Computed values

According to WC, Zr2MnZn3 (R-3m) has a net moment of 0.00 μB/atom.
According to vdW-DF2, YbMn2Sb2 (P-3m1) (remark: 4f moments left out) has a net moment of 0.00 μB/atom.
At the DFT (LDA) level, tetragonal CuGe₂MnSc (I4̄m2, No. 119) shows a net moment of 0.49 μB/atom.
According to DFT (LDA), tetragonal CrMn₂Ni (P4/mmm, No. 123) (+1.5% uniaxial strain along [100], other dimensions held) (remark: doubtful) has a net moment of 1.14 μB/atom.
According to DFT (LDA), monoclinic Co₂Fe₃Ni (C2/m, No. 12) has a net moment of 1.90 μB/atom.
According to DFT-HSE06, SnMn2S6 (P-3m1) (on the lattice of TiMn2S6) has a net moment of 0.67 μB/atom.
According to DFT (LDA), LaCuSi (P-6m2) (on the lattice of LaZnSi) has a net moment of 0.00 μB/atom.
According to DFT-r2SCAN, monoclinic Se₅V₂ (P2₁/m, No. 11) has a net moment of 0.19 μB/atom.
According to HSEsol, orthorhombic B₂Co₃Fe (Fmm2, No. 42) has a net moment of 1.22 μB/atom.
At the DFT-r2SCAN level, VZr2TiN4 (Cmmm) (on the lattice of HfZr2TiN4) (remark: doubtful) shows a net moment of 0.19 μB/atom.
According to r²SCAN+rVV10, Mg6NbV2Pb3 (C2/m) has a net moment of 0.31 μB/atom.
At the r²SCAN+SOC level, WFe3 (Pm-3m) shows a net moment of 0.99 μB/atom.
According to GAM, rhombohedral Co₄Cr₃Zn (R3̄m, No. 166) has a net moment of 1.02 μB/atom.
At the DFT (LDA) level, rhombohedral AuCa₂Co₃ (R3̄m, No. 166) (+2% biaxial strain in the (10-10) plane) shows a net moment of 0.63 μB/atom.
According to MS-B86bl, Mn3Fe5 (R32) (remark: doubtful: it relaxed to a cell whose proportions differ from the given one's by over 8%) has a net moment of 1.29 μB/atom.
At the DFT-HSE06 level, orthorhombic CrPd₂ (Fmmm, No. 69) shows a net moment of 0.00 μB/atom.
At the DFT-r2SCAN level, trigonal C₆MoNbSi₄ (P3m1, No. 156) shows a net moment of 0.05 μB/atom.
According to DFT (LDA), monoclinic Ca₂CoNi₂ (C2/m, No. 12) (remark: not the ground state) has a net moment of 0.00 μB/atom.
According to DFT-PBEsol, DyRuAsO (P4/nmm) (on the lattice of LaRuAsO) has a net moment of 1.22 μB/atom.
According to DFT (LDA), Heusler GaMnRu₂ (Fm3̄m, No. 225) (remark: not the ground state) has a net moment of 0.54 μB/atom.
According to OFR2, MnCuPtAu (Pmmm) has a net moment of 0.00 μB/atom.
According to DSH, trigonal CaI₆MgV (P312, No. 149) has a net moment of 0.33 μB/atom.
At the DFT-PBEsol level, monoclinic CoFe₂Ni₃ (P2/m, No. 10) (on the lattice of Fe2CoPt3) shows a net moment of 1.62 μB/atom.
According to WC, inverse Heusler CoGeTi₂ has a net moment of 0.71 μB/atom.
According to LAK, tetragonal GaMnSn (I4mm, No. 107) (+1% biaxial strain in the (001) plane) has a net moment of 0.00 μB/atom.
According to DFT-HSE06, MnSnS4 (P2/m) (+4.5% shear strain between [010] and [001]) has a net moment of 0.50 μB/atom.
At the rVV10 level, V2ZrS5Te (P3m1) (on the lattice of V2MoS5Te) shows a net moment of 0.18 μB/atom.
According to DFT-PBEsol, monoclinic As₄MnRu (P2/m, No. 10) has a net moment of 0.17 μB/atom.
According to WC, rhombohedral CCrNTi (R3m, No. 160) (at 7.5 GPa) has a net moment of 0.44 μB/atom.
At the WC level, orthorhombic Cu₂FeSe₄Si (Fmm2, No. 42) shows a net moment of 0.00 μB/atom.
According to DFT (LDA), MnSn (P213) (on the lattice of MnGe) has a net moment of 1.01 μB/atom.
According to HSEsol, tetragonal CuPd₅Ti₂ (I4/mmm, No. 139) (-3.6% biaxial strain in the (001) plane) has a net moment of 0.15 μB/atom.